Simulation summary

B-tantalum pentoxide, Nᵢ / r2SCAN with HSE06 band edges / no. of unpaired e⁻ (charge +3): 0.00 / no. of unpaired e⁻ (charge +1): 0.00 / no. of unpaired e⁻ (charge 0): 1 / no. of unpaired e⁻ (charge -1): 0.00 / no. of unpaired e⁻ (charge -3): 0.00
K₆Si₂O₇ [P2₁/c], C(O), 2a position with (x, y, z) = (0, 0, 0) / r2SCAN with HSE06 band edges / no. of unpaired e⁻ (charge +2): 0.00 / no. of unpaired e⁻ (charge +1): 1 / no. of unpaired e⁻ (charge 0): 2 / no. of unpaired e⁻ (charge -1): 1 / no. of unpaired e⁻ (charge -2): 0.00
Bi₁₀O₁₂(SeO₄)₃ [C2], Oᵢ / r2SCAN with HSE06 band edges (remark: further charges may be stable) / no. of unpaired e⁻ (charge +1): 1 / no. of unpaired e⁻ (charge 0): 0.00 / no. of unpaired e⁻ (charge -2): 0.00
Y₂Mo₄O₁₅ [P2₁/c], V(O), 4e Wyckoff site, (x, y, z) = (0.28, 0.65, 0.08) / r2SCAN with HSE06 band edges (remark: further charges may be stable) / no. of unpaired e⁻ (charge +2): 0.00 / no. of unpaired e⁻ (charge +1): 1
Zn₃BeSe₄ [P-43m], Se(Zn) / r2SCAN with HSE06 band edges (remark: further charges may be stable) / no. of unpaired e⁻ (charge +2): 0.00 / no. of unpaired e⁻ (charge +1): 1 / no. of unpaired e⁻ (charge 0): 0.00 / no. of unpaired e⁻ (charge -2): 0.00
bismuth triiodide (BiI₃) [P-31m], Mg(Bi) / r2SCAN+rVV10 with HSE06 band edges (remark: further charges may be stable) / no. of unpaired e⁻ (charge 0): 1 / no. of unpaired e⁻ (charge -1): 0.00
boron thiophosphate (BPS₄) [I222], Be(B) / r2SCAN+rVV10 with HSE06 band edges (remark: further charges may be stable) / no. of unpaired e⁻ (charge 0): 1 / no. of unpaired e⁻ (charge -1): 0.00
Ba₂GaGeN [P2₁/m], B(Ge) / r2SCAN+rVV10 with HSE06 band edges / no. of unpaired e⁻ (charge 0): 1 / no. of unpaired e⁻ (charge -1): 0.00
RbMgAsI6 [P312], I vacancy / r2SCAN+rVV10 with HSE06 band edges / no. of unpaired e⁻ (charge +1): 0.00 / no. of unpaired e⁻ (charge 0): 1 / no. of unpaired e⁻ (charge -1): 0.00
BaY₂Si₂O₇F₂ [P-1], vanadium at the yttrium position, Wyck. 2i, x/a = 0.17, y/b = 0.2, z/c = 0.62 / r2SCAN with HSE06 band edges / no. of unpaired e⁻ (charge +2): 0.00 / no. of unpaired e⁻ (charge +1): 1 / no. of unpaired e⁻ (charge 0): 2 / no. of unpaired e⁻ (charge -1): 3
ordered Hf₀.₇₅Zr₀.₂₅O₂ [I-42m], Co(Hf), 4d site at (0, 0.5, 0.25) / r2SCAN with HSE06 band edges (remark: further charges may be stable) / no. of unpaired e⁻ (charge +3): 2 / no. of unpaired e⁻ (charge +2): 1 / no. of unpaired e⁻ (charge 0): 5 / no. of unpaired e⁻ (charge -1): 4 / no. of unpaired e⁻ (charge -2): 3 / no. of unpaired e⁻ (charge -3): 2
NbO2 [P21/c], O vacancy, site 4e at 0.12 0.73 0.4 / r2SCAN with HSE06 band edges (remark: further charges may be stable) / no. of unpaired e⁻ (charge +1): 1 / no. of unpaired e⁻ (charge 0): 0.00
ceria (CeO₂) [Fm-3m], N(O) / r2SCAN with HSE06 band edges / no. of unpaired e⁻ (charge +3): 0.00 / no. of unpaired e⁻ (charge +2): 1 / no. of unpaired e⁻ (charge +1): 0.00 / no. of unpaired e⁻ (charge -1): 0.00
orthorhombic perovskite yttrium cobaltite, Cl(O), Wyckoff 8d, x = 0.2, y = 0.55, z = 0.69 / r2SCAN with HSE06 band edges / no. of unpaired e⁻ (charge +1): 0.00 / no. of unpaired e⁻ (charge 0): 1
boron subarsenide (B₆As) [R-3m], Te(As) / r2SCAN with HSE06 band edges (remark: further charges may be stable) / no. of unpaired e⁻ (charge +1): 0.00 / no. of unpaired e⁻ (charge 0): 1
wolframite-type scandium tantalate, Mg(Sc) / r2SCAN with HSE06 band edges (remark: further charges may be stable) / no. of unpaired e⁻ (charge +3): 0.00 / no. of unpaired e⁻ (charge 0): 1 / no. of unpaired e⁻ (charge -1): 0.00